Calculated properties

formula & system & theory & remark & change in the ferromagnetic slab's spin moment on coating [μB per molecule] \\
\hline
clean Co(0001) single-crystal surface & ordered monolayer of the alcohol C8H18O (R-OH → RO* + ½ H2, R = octyl), surface density 4.76 molecules per nm², 1 in each cell & BEEF-vdW on rev-vdW-DF2 geometries & not checked against measurements; uncertain by about 0.2 μB & 0.0 \\